CuFe3 (No. 139) was studied in LDA, where its net magnetic moment equals 1.84 μB/atom. CdF6InMo (No. 149) was studied in r²SCAN (remark: doubtful: two programs disagree under PBEsol), where its lattice constant c equals 5.514 Å. Pd2PtV (No. 123) was studied in SevenNet-l3i5 (machine-learned potential), where its lowest optical phonon at the zone centre (negative if imaginary) equals 58.03 cm⁻¹. Ca3Mg3Zn2 (No. 189) was studied in N12-SX, where its density of states within about 0.2 eV of the Fermi level equals 0.506 states/eV per atom. AsPTe3 (No. 8) was studied in HSE06+D3(BJ), where its volume equals 25.6 Å³/atom. Within rev-vdW-DF2, BaCuGaPd (No. 160) is found to have a bulk modulus of 54 GPa. Within PBEsol, MgNa2Sb2Zn (No. 115) is found to have a volume of 26.0 Å³/atom. Within PBEsol, C2NaO2 (No. 12) is found to have a static dielectric constant of 5.7. Within PBEsol, Al2B2La (No. 164) is found to have a density of states within about 0.2 eV of the Fermi level of 0.482 states/eV per atom, a Drude plasma energy (mean over directions) of 4.421 eV, a Drude plasma energy (in the basal plane) of 4.367 eV, a Drude plasma energy (along c) of 4.528 eV, a resistivity times mean free path, ρλ (mean over directions) of 13.59 10⁻¹⁶ Ω m² and a resistivity times mean free path, ρλ (in the basal plane) of 13.68 10⁻¹⁶ Ω m². Within LDA, AlOZr6 (No. 148) is found to have a formation energy of -0.89 eV/atom. Within PBEsol, hexagonal FeInO3 (at 9 GPa) (remark: not the ground state) is found to have a net magnetic moment of 0.54 μB/atom. Within r2SCAN+D3(BJ), BeHg2Zn2Te5 (R3m) is found to have a hole mass (harmonic mean over directions) of 0.180 m_e. Within HSE06, GaN4Sc3 (No. 139) is found to have a theoretical smallest direct gap of 1.630 eV. Within r²SCAN, Eu4PdPt (No. 12) is found to have a volume of 34.7 Å³/atom. H3S2 (No. 1) (at 1.5 GPa) was studied in r2SCAN+D3(BJ), where its theoretical band gap equals 3.58 eV. Within r²SCAN, c-boron nitride (+3% shear strain between [110] and [001]) is found to have a lowest optical phonon at the zone centre (negative if imaginary) of 996.5 cm⁻¹.